Simulation summary

A silicon dopant on a selenium site in B3 BeSe (substitution level 1/27) was studied in PBEsol, where its total spin moment ms of the cell equals 2 μB and its largest atomic spin magnetic moment equals 0.457 μB.
A strontium dopant on a rubidium site in monoclinic Br4NbORb (No. 5) (substitution level 1/4) was studied in r2SCAN+rVV10, where its total spin moment ms of the cell equals 1 μB and its largest atomic spin magnetic moment equals 0.231 μB.
N substituting for O (2-fold site) in Ca3Ga2O6 (I4/mmm) (16.7% N) was studied in r2SCAN, where its total spin moment ms of the cell equals 1 μB and its largest atomic spin magnetic moment equals 0.705 μB.
Within HSE12s, a neutral oxygen vacancy (next to 1 Fe) in trigonal Ba3Bi2FeO9 (No. 164) (30-atom host supercell) is found to have a total spin moment ms of the cell of 8.002 μB and a largest atomic spin magnetic moment of 4.194 μB.
Within HSE06, a scandium dopant on a calcium site in monoclinic CaO5V2 (No. 11) (substitution level 1/4) (remark: doubtful) is found to have a total spin moment ms of the cell of 0.000 μB and a largest atomic spin magnetic moment of 1.244 μB.
Within PBEsol, a sulfur dopant on an antimony site in orthorhombic Al4As3Sb (No. 24) (substitution level 1/4) (remark: doubtful) is found to have a total spin moment ms of the cell of 0.333 μB and a largest atomic spin magnetic moment of 0.021 μB.
Within r2SCAN, a neutral gallium vacancy in monoclinic AlGaN4Zn3 (No. 9) (36-atom host supercell) is found to have a total spin moment ms of the cell of 3 μB and a largest atomic spin magnetic moment of 0.620 μB.
Within r2SCAN+rVV10, As substituting for Zn in ZnTe (P6422) (1 in 12) is found to have a total spin moment ms of the cell of 1 μB and a largest atomic spin magnetic moment of 0.407 μB.